Calculated properties

- monoclinic LaNa₂O₄Y (C2/m, #12), ε_[100] = -2%, uniaxial: SevenNet-l3i5 (machine-learned potential) E(ε) − E(0) 1.607 meV atom⁻¹, σ_uniaxial (tensile > 0) -1.665 GPa